First-principles data

* Ti3Ru2Ir3Si2O20 (Cmm2): r2SCAN+U mass density 7.21 g/cm3, ΔE vs. competing phases 61 meV per atom, D(EF) 0.14 per eV per atom
* Ta₂Ni₈Cu₂Zn₅Al₃ (R3̄m): r²SCAN mass density 9.12 g/cm3, ΔE vs. competing phases 31 meV per atom, cohesive energy of the solid 4.29 eV/atom, D(EF) 0.49 per eV per atom
* CrF3 (Pnma): r2SCAN+U mass density 3.58 g/cm3, ΔE vs. competing phases 35 meV per atom [measured: CrF3 (rhombohedral, R-3c): density 3.8 g/cm³]
* Ga2V4O9 (C2/c): r2SCAN+U mass density 5.38 g/cm3, ΔE vs. competing phases 34 meV per atom
* yttrium(III) selenide (P4₂/nmc): r2SCAN+rVV10 mass density 5.47 g/cm3, cohesive energy of the solid 5.52 eV/atom [measured: Y2Se3 (Fddd): density 5.13 g/cm³]
* Ni₂In₂O₅ (C2/c): r2SCAN+U mass density 7.00 g/cm3, ΔE vs. competing phases 75 meV per atom
* MnRuO₃(SO₄) (P3̄): r2SCAN+U+rVV10 mass density 4.55 g/cm3, ΔE vs. competing phases 84 meV per atom, D(EF) 0.13 per eV per atom
* FeGa₂S₅ (P2/c): r2SCAN+rVV10 mass density 3.93 g/cm3, ΔE vs. competing phases 198 meV per atom, cohesive energy of the solid 3.82 eV/atom
* Al₂ZrS₅ (I4̄m2): r2SCAN+rVV10 mass density 3.13 g/cm3, ΔE vs. competing phases 21 meV per atom, cohesive energy of the solid 5.05 eV/atom
* TiVSn (P6₃/mcm): r²SCAN mass density 6.91 g/cm3, ΔE vs. competing phases 131 meV per atom, cohesive energy of the solid 4.41 eV/atom, D(EF) 0.60 per eV per atom
* CuBS₂ (P4̄2m): r²SCAN mass density 3.14 g/cm3, ΔE vs. competing phases 192 meV per atom, cohesive energy of the solid 4.25 eV/atom
* InSnAs (P3̄m1): r2SCAN+rVV10 mass density 5.55 g/cm3, ΔE vs. competing phases 99 meV per atom, cohesive energy of the solid 3.20 eV/atom, D(EF) 0.04 per eV per atom
* Y₂MgZrTe₆ (Fdd2), no spin: r2SCAN+rVV10 mass density 5.40 g/cm3, cohesive energy of the solid 4.46 eV/atom
* YGa₃Ge (C2/m): r²SCAN mass density 6.26 g/cm3, ΔE vs. competing phases 64 meV per atom, cohesive energy of the solid 3.71 eV/atom, D(EF) 0.28 per eV per atom
* CuSnCl3 (R-3c): rev-vdW-DF2 mass density 3.58 g/cm3, ΔE vs. competing phases 51 meV per atom
* CdTeS₃ (P2₁/c): r²SCAN mass density 4.18 g/cm3, cohesive energy of the solid 2.70 eV/atom
* Nd₂Pd₃Sb₄ (P4/nmm): r2SCAN+rVV10 mass density 8.69 g/cm3
* Cu₂SiO₃ (C2): r²SCAN mass density 4.53 g/cm3, ΔE vs. competing phases 46 meV per atom, cohesive energy of the solid 5.22 eV/atom
* TiMoAl2 (Immm): r²SCAN mass density 5.34 g/cm3, cohesive energy of the solid 4.76 eV/atom, D(EF) 0.36 per eV per atom
* Y3TiO6 (P-1): r2SCAN+U mass density 4.91 g/cm3, ΔE vs. competing phases 33 meV per atom
* Ba₅CuC₂O₂ (Immm): r²SCAN mass density 4.25 g/cm3, ΔE vs. competing phases 101 meV per atom, cohesive energy of the solid 4.56 eV/atom, D(EF) 0.47 per eV per atom
* K₂CuP (Cmcm): optB86b-vdW mass density 2.81 g/cm3, ΔE vs. competing phases -32 meV per atom
* beta-dimolybdenum nitride: r²SCAN mass density 9.53 g/cm3, ΔE vs. competing phases 44 meV per atom, cohesive energy of the solid 5.67 eV/atom, D(EF) 0.68 per eV per atom [measured: density 9.3 g/cm³ (β, tetragonal)]
* NaCl-type tin selenide: vdW-DF3-opt2 mass density 6.02 g/cm3, ΔE vs. competing phases 6 meV per atom [measured: SnSe (Pnma): density 6.13 g/cm³]
* BaSbF₅ (Pbcm): r2SCAN+rVV10 mass density 4.95 g/cm3, ΔE vs. competing phases -67 meV per atom, cohesive energy of the solid 4.66 eV/atom
* BaAg₂MnO₆ (P4/nmm): r²SCAN mass density 5.89 g/cm3, ΔE vs. competing phases 159 meV per atom, cohesive energy of the solid 4.03 eV/atom, D(EF) 0.37 per eV per atom
* ScZr₄Ti₃Fe₁₆ (P4̄3m): PBEsol mass density 7.59 g/cm3, ΔE vs. competing phases 11 meV per atom, D(EF) 0.89 per eV per atom
* BaV₂Sb₂ (P1̄): r²SCAN mass density 5.92 g/cm3, ΔE vs. competing phases 70 meV per atom, cohesive energy of the solid 3.89 eV/atom, D(EF) 0.41 per eV per atom
* cobalt monocarbide (P3̄m1): r2SCAN+rVV10 mass density 6.55 g/cm3, ΔE vs. competing phases 187 meV per atom, cohesive energy of the solid 6.16 eV/atom, D(EF) 0.41 per eV per atom
* IrTaO₅ (P2₁/c): r2SCAN+rVV10 mass density 9.55 g/cm3, ΔE vs. competing phases 64 meV per atom, cohesive energy of the solid 6.24 eV/atom, D(EF) 0.22 per eV per atom
* Fe₂O(AsF₆)₄F (Pmc2₁): r2SCAN+U+rVV10 mass density 3.57 g/cm3, ΔE vs. competing phases 61 meV per atom
* SrZr₂As₃ (P3̄m1): r²SCAN mass density 5.89 g/cm3, cohesive energy of the solid 4.99 eV/atom, D(EF) 0.333 per eV per atom